Simulation summary

Q: What does RPBE at r²SCAN's lattice give for a Si–Au defect pair (Si(i)–Au(Si)) in diamond cubic Si [Fd-3m] (charge -1, C3v symmetry, atom: the defect's Si, with 1 Au and 9 Si as neighbours)?
A: The Einstein frequency along the stiffest axis (all other atoms fixed, 64-site supercell, single k-point) is 364 1/cm.

Q: What does r2SCAN give for an O–O defect pair (O(i)–O(C)) in 4H-SiC [P63mc] (4H polytype, charge 0, C1 but nearly Cs symmetry, atom: the other of the defect's two O, with 2 Si as neighbours)?
A: The highest single-atom vibrational wavenumber with all other atoms frozen is 1002 1/cm, the ν̃_E (intermediate-stiffness axis, all other atoms fixed) is 519 1/cm and the Einstein-oscillator wavenumber ν̃_E for one atom vibrating along its axis of smallest force constant in an otherwise rigid lattice is 316 1/cm.

Task: estimate the r2SCAN result for Y on Hf's site next to interstitial H in HfZrO4 [Pc] (polar orthorhombic phase, Hf and Zr in alternate (001) planes, charge 0, C1 symmetry, atom: the defect's H, with 1 O, 1 Zr and 1 Hf as neighbours).
Answer: highest single-atom vibrational wavenumber with all other atoms frozen 3486 1/cm, ν̃_E (intermediate-stiffness axis, all other atoms fixed) 929 1/cm and Einstein-oscillator wavenumber ν̃_E for one atom vibrating along its axis of smallest force constant in an otherwise rigid lattice 716 1/cm

Q: What does r2SCAN give for a vacancy of O next to interstitial H in monoclinic ZrO2 [P21/c] (charge -1, at a 4-fold site of O, C1 symmetry, atom: the defect's H, with 3 Zr and 2 O as neighbours) (remark: the structure may be metastable in r2SCAN)?
A: The highest single-atom vibrational wavenumber with all other atoms frozen is 1436 1/cm, the ν̃_E (intermediate-stiffness axis, all other atoms fixed) is 1056 1/cm and the Einstein-oscillator wavenumber ν̃_E for one atom vibrating along its axis of smallest force constant in an otherwise rigid lattice is 602 1/cm.